crystal, case, method, remark, result
bare W(110) surface, "reaction C8H20NSi* + H2O → SiMe2(nBu)(NMe2) + OH* at a full inhibitor layer of butyl(dimethylamino)dimethylsilane (bound by SiMe2(nBu)(NMe2) → SiC8H20N* + ½ H2; 2.0 per nm²), 1.48 nm² cell, gas at 10 Pa", transition-state theory on rev-vdW-DF2//r²SCAN+rVV10, r2SCAN+rVV10 missed its lab check on layers' densities and losses; a higher saddle may lie on the way; the loss may only thin the layer, "log10 of the net rate per site in s⁻¹ at 150 °C, for this reaction in the absence of competing ones -5.4; log10 of the net rate per site in s⁻¹ at 250 °C, for this reaction in the absence of competing ones -4.2; log10 of the net rate per site in s⁻¹ at 350 °C, for this reaction in the absence of competing ones -3.4; log10 of the net rate per site in s⁻¹ at 450 °C, for this reaction in the absence of competing ones -2.8"
non-crystalline SiO2 with 4.1 surface OH groups per square nanometer, "reaction O-H* + Ru(EtCp)2 → O-Ru(EtCp)* + EtCpH (Ru(EtCp)2 = bis(ethylcyclopentadienyl)ruthenium) at a full inhibitor layer of acetylacetone (enol) (bound by Hacac → C5H7O2* + H*; 0.7 per nm²), 1.45 nm² cell, gas at 10 Pa", transition-state theory on r²SCAN+rVV10, not checked against measurements; one patch of a glass that a learned potential made; the slab has a lower form; with estimated vibrations, "log10 of the net rate per site in s⁻¹ at 250 °C, for this reaction in the absence of competing ones -14.1; log10 of the net rate per site in s⁻¹ at 350 °C, for this reaction in the absence of competing ones -11.6"
non-crystalline HfO2 with 6.7 surface OH groups per square nanometer, "reaction O-[C3H9Si]* + InMe3 → O-InMe2* + [C3H9Si]Me (InMe3 = trimethylindium) at a full inhibitor layer of (dimethylamino)trimethylsilane (bound by SiMe3(NMe2) + H* → SiC3H9* + C2H7N; 2.5 per nm²), 1.19 nm² cell, gas at 10 Pa", transition-state theory on ωB97M-V//r²SCAN+rVV10, "not checked against measurements; from a constrained structure, not a true saddle; one patch of a glass that a learned potential made; with estimated vibrations", "log10 of the net rate per site in s⁻¹ at 150 °C, for this reaction in the absence of competing ones -14.3; log10 of the net rate per site in s⁻¹ at 250 °C, for this reaction in the absence of competing ones -12.3; log10 of the net rate per site in s⁻¹ at 350 °C, for this reaction in the absence of competing ones -10.9"
bare Ru(0001) surface, "reaction Ru(EtCp)2 → C14H17Ru* + H* (by C-H scission; Ru(EtCp)2 = bis(ethylcyclopentadienyl)ruthenium) at a full inhibitor layer of p-toluidine (bound by toluidine → C7H8N* + ½ H2; 1.9 per nm²), 1.57 nm² cell, gas at 10 Pa", transition-state theory on optB88-vdW//r²SCAN+rVV10, not checked against measurements; assumes that the H is carried off; with estimated vibrations, "log10 of the net rate per site in s⁻¹ at 150 °C, for this reaction in the absence of competing ones -9.3; log10 of the net rate per site in s⁻¹ at 250 °C, for this reaction in the absence of competing ones -7.8; log10 of the net rate per site in s⁻¹ at 350 °C, for this reaction in the absence of competing ones -6.8"
bare TiN(100) surface, "reaction Mo(CO)6 → Mo(CO)5* + CO* at a full inhibitor layer of butanal (bound by butanal → C4H7O* + ½ H2; 5.6 per nm²), less one molecule per cell,, 1.78 nm² cell, gas at 10 Pa", transition-state theory on rev-vdW-DF2//r²SCAN+rVV10, "not checked against measurements; other bonds change too; the inhibitors move aside, over an unknown barrier; the product can fall back, so it assumes a further step that takes 1 s; with estimated vibrations", "log10 of the net rate per site in s⁻¹ at 150 °C, for this reaction in the absence of competing ones -25.5; log10 of the net rate per site in s⁻¹ at 250 °C, for this reaction in the absence of competing ones -23.7; log10 of the net rate per site in s⁻¹ at 350 °C, for this reaction in the absence of competing ones -22.4"